Simulation summary

Within r²SCAN, Sr8PdAg2 in No. 12 is found to have a cell volume per atom of 44 Å3/atom.
Within r²SCAN, NaMgAl(SO4)3 in No. 161 is found to have a cell volume per atom of 12 Å3/atom.
Within r²SCAN, TaCr2Si6 in No. 21 is found to have a cell volume per atom of 13 Å3/atom.
Yb2Co3O8 in No. 5 was studied in r²SCAN+U, where its cell volume per atom equals 11 Å3/atom.
Within r²SCAN, La4Au5Ge2 in No. 10 is found to have a cell volume per atom of 25 Å3/atom.
Within r²SCAN, MgZrCuZn in F-43m is found to have a cell volume per atom of 17 Å3/atom.
Sc5Pd2 in Cccm was studied in r²SCAN, where its cell volume per atom equals 21 Å3/atom.
Within r²SCAN, Sr2BiGaO6 in P21/c is found to have a cell volume per atom of 13 Å3/atom.